At the PBE+D3(BJ) level, In2B2N3P (#156) shows a near-Fermi-level density of states (DOS, window half-width ≈ 0.2 eV) of 0.269 states/eV per atom.

At the r2SCAN meta-GGA level, PtRu3 (#221) shows a near-Fermi-level density of states (DOS, window half-width ≈ 0.2 eV) of 0.972 states/eV per atom, an avg. Fermi velocity vF of 5.976 10⁵ m/s, a G_VRH of 202.4 GPa, a Young's modulus E in the Hill approximation of 502.2 GPa, an elastic tensor component C11 of 528.3 GPa and an elastic tensor component C12 of 220.6 GPa.

At the DFT (PBEsol) level, NiPt2CoSi4 (#6) (same cell size and shape as CoPt2PdSi4) shows a near-Fermi-level density of states (DOS, window half-width ≈ 0.2 eV) of 0.307 states/eV per atom.

At the DFT (PBE) level, Cr2HfCN2 (P3m1) shows a near-Fermi-level density of states (DOS, window half-width ≈ 0.2 eV) of 0.525 states/eV per atom, a spin polarization near EF of 53.04 % and a highest spin moment of any atom of 2.554 μB.

At the vdW-DF-cx level, antifluorite magnesium stannide (same cell size and shape as Mg2Pb) (remark: doubtful) shows a near-Fermi-level density of states (DOS, window half-width ≈ 0.2 eV) of 0.070 states/eV per atom.

At the DFT (PBE) level, CrPb2Se2Te (#156) shows a near-Fermi-level density of states (DOS, window half-width ≈ 0.2 eV) of 0.309 states/eV per atom, a spin polarization near EF of 1.23 % and a highest spin moment of any atom of 2.904 μB.

According to PW91, Al2NiCo (#65) (+1% equibiaxial strain in (001)) has a near-Fermi-level density of states (DOS, window half-width ≈ 0.2 eV) of 0.586 states/eV per atom.

At the DFT-LDA level, ZrHfN2 (Pmmn) (-2.25% uniaxial strain along [010], other dimensions held) shows a near-Fermi-level density of states (DOS, window half-width ≈ 0.2 eV) of 0.247 states/eV per atom.

According to SCAN, AlCuAgPt (#47) has a near-Fermi-level density of states (DOS, window half-width ≈ 0.2 eV) of 0.334 states/eV per atom and an avg. Fermi velocity vF of 7.806 10⁵ m/s.

At the DFT-LDA level, indium suboxide (#224) shows a near-Fermi-level density of states (DOS, window half-width ≈ 0.2 eV) of 0.521 states/eV per atom.

At the r2SCAN meta-GGA level, BiInCuAu2 (#156) shows a near-Fermi-level density of states (DOS, window half-width ≈ 0.2 eV) of 0.352 states/eV per atom.

At the MS2 level, TaGa3 (I4/mmm) (+2% biaxial strain in the (001) plane) shows a near-Fermi-level density of states (DOS, window half-width ≈ 0.2 eV) of 0.219 states/eV per atom.

According to PBE+D3(BJ), MoVSe4 (#187) (same cell size and shape as NbMoSe4) has a near-Fermi-level density of states (DOS, window half-width ≈ 0.2 eV) of 0.235 states/eV per atom, a spin polarization near EF of -41.98 % and a highest spin moment of any atom of 0.892 μB.

According to DFT-LDA, ReNbS3Se (#156) has a near-Fermi-level density of states (DOS, window half-width ≈ 0.2 eV) of 0.758 states/eV per atom.

At the vdW-DF-C09 level, WSSe (#10) (same cell size and shape as CrSSe) shows a near-Fermi-level density of states (DOS, window half-width ≈ 0.2 eV) of 0.315 states/eV per atom.

According to vdW-DF2, ReMoS2Te2 (#156) (-1.6% uniaxial deformation along [0001]) has a near-Fermi-level density of states (DOS, window half-width ≈ 0.2 eV) of 0.456 states/eV per atom.